DFT results

ScZrCr₄ [No. 119] by r²SCAN (remark: With all its spins parallel, the crystal lies 178 meV per spin above this order in r2SCAN, which is far less than in the model. So its spins don't follow the model, and none of these values can be relied on) → mean spins with what they induce (Cr) 2.69 μB
CuV₄O₁₁ [No. 8] by r²SCAN → mean spins with what they induce (Cu) 1 μB
FeRhTeO₆ [No. 102] by r2SCAN+U → mean spins with what they induce (Fe) 5 μB
CsCr(SeO4)2 [P-3] by r²SCAN → mean spins with what they induce (Cr) 3 μB
NiRuTeO6 [P-31c] by r²SCAN → mean spins with what they induce (Ni) 1.89 μB, mean spins with what they induce (Ru) 1.89 μB
Sr3Fe2SnO9 [P-3m1] by r²SCAN → mean spins with what they induce (Fe) 3.98 μB
Fe(SeO3)F [P21/c] by r2SCAN+U → mean spins with what they induce (Fe) 5 μB
V₆MnGe [No. 200] by r²SCAN → mean spins with what they induce (V) 0.35 μB, mean spins with what they induce (Mn) 2.06 μB
CrAsO₄ (chromium arsenate) [No. 109] by r2SCAN+U → mean spins with what they induce (Cr) 3 μB
BiCr(PO₄)₂ [No. 164] by r2SCAN+U → mean spins with what they induce (Cr) 3 μB
Fr₂EuP₂O₇ [No. 15] by r2SCAN+U → mean spins with what they induce (Eu) 6.99 μB
ZrTi2Nb [P4/mmm] by r²SCAN (remark: With all its spins parallel, the crystal lies 68 meV per spin above this order in r2SCAN, which is far less than in the model. So its spins don't follow the model, and none of these values can be relied on) → mean spins with what they induce (Ti) 1.84 μB
CoF₂·2H₂O [No. 2] by r2SCAN+U+rVV10 → mean spins with what they induce (Co) 3 μB
MnV2TeO7 [P-1] by r2SCAN+U → mean spins with what they induce (Mn) 5 μB
CsKMn₂Br₆ [No. 15] by r2SCAN+U+rVV10 → mean spins with what they induce (Mn) 5 μB
TiCoSi [No. 62] by r²SCAN → mean spins with what they induce (Co) 0.83 μB
fluorite-type manganese(II) fluoride by r2SCAN+U → mean spins with what they induce (Mn) 5 μB
FeCrF₆ [No. 148] by r2SCAN+U → mean spins with what they induce (Fe) 5 μB, mean spins with what they induce (Cr) 3 μB
NH₄Co(HCO₂)Cl₂ [No. 15] by r2SCAN+U+rVV10 → mean spins with what they induce (Co) 3 μB
MnGa₂Cl₈ [No. 7] by r2SCAN+U+rVV10 → mean spins with what they induce (Mn) 5 μB
MnTiS₄ [No. 10] by r2SCAN+rVV10 → mean spins with what they induce (Mn) 3 μB
Co(AsF₆)₂ (cobalt(II) hexafluoroarsenate) [No. 2] by r2SCAN+U+rVV10 → mean spins with what they induce (Co) 3 μB
LiMnPaSe₄ [No. 74] by r2SCAN+rVV10 → mean spins with what they induce (Mn) 5 μB
NiPt₃O₆ [No. 65] by r2SCAN+U → mean spins with what they induce (Ni) 2 μB
Ba3Sn2MoO9 [C2/m] by r2SCAN+U → mean spins with what they induce (Mo) 2 μB
Ca₂EuSbBr₃ [No. 123] by r2SCAN+U → mean spins with what they induce (Eu) 6.98 μB
TaCoNiZn [No. 216] by r²SCAN → mean spins with what they induce (Co) 1.98 μB
SrCd₂MnF₈ [No. 82] by r2SCAN+U → mean spins with what they induce (Mn) 5 μB
Mo₃SCl₇ [No. 156] by r2SCAN+U+rVV10 → mean spins with what they induce (Mo) 3 μB
RbTl₂MnCl₅ [No. 140] by r2SCAN+U+rVV10 → mean spins with what they induce (Mn) 5 μB
PbNiCr2O8 [P-3m1] by r2SCAN+U → mean spins with what they induce (Ni) 2 μB
LiMnScCl₆ [No. 163] by r2SCAN+U → mean spins with what they induce (Mn) 5 μB